crystal	space group	case	functional	remark	result
hexagonal W4AlGeC2	P-6m2	-	PET-OMat-S (machine-learned potential)	-	average volume per atom 13.5 A^3/atom
Mg4ZnCdO6	C2	-	HSE06	-	average volume per atom 10.1 A^3/atom
CdHfN2	P3m1	on the lattice of ZnHfN2	HSE06	-	average nearest-neighbor distance 2.078 angstrom; Cd-site bond length averaged over the 4 nearest neighbours 2.170 angstrom
rhombohedral Sc3VFe4	R-3m	-	r²SCAN	doubtful	D(E) averaged from about 0.2 eV below to about 0.2 eV above E_F 0.909 states/eV per atom; spin polarisation of the electronic states near the Fermi level -37.98 %; maximum atom-resolved spin moment 2.579 Bohr magnetons
Sc2Mn2Ga2C	C2/m	-	GGA-PBEsol	-	D(E) averaged from about 0.2 eV below to about 0.2 eV above E_F 0.604 states/eV per atom
UAgSn	P63/mmc	-	r²SCAN	-	D(E) averaged from about 0.2 eV below to about 0.2 eV above E_F 0.846 states/eV per atom; spin polarisation of the electronic states near the Fermi level 35.86 %; maximum atom-resolved spin moment 2.943 Bohr magnetons
Sr2TiNbO6	Fm-3m	-	LAK	doubtful: it includes the strain energy of another functional's geometry	enthalpy of formation -3.36 eV atom⁻¹
monoclinic Mg3BeZn2S6	Cm	-	PET-OMAD-S (machine-learned potential)	without LO-TO splitting	maximum zone-center phonon frequency (no LO-TO splitting) 517 cm-1
Sr2CoB2O6	C2/m	-	PET-OMat-S (machine-learned potential)	without LO-TO splitting	maximum zone-center phonon frequency (no LO-TO splitting) 1217 cm-1
tetragonal Mn5Si2Al	I4/mmm	-	MACE-MPA-0 (machine-learned potential)	-	enthalpy of formation -0.30 eV atom⁻¹
trigonal Co3SiGe2	P-3m1	-	LDA	doubtful	enthalpy of formation -0.24 eV atom⁻¹
monoclinic AgBi2S3F	P21/m	-	GGA-PBEsol	-	calculated band gap 0.47 eV